{"formula": "GaZn2AgSe4", "sg": "I-42m, no. 121", "xc": "DFT-HSE06", "E_f [eV atom⁻¹]": -0.72}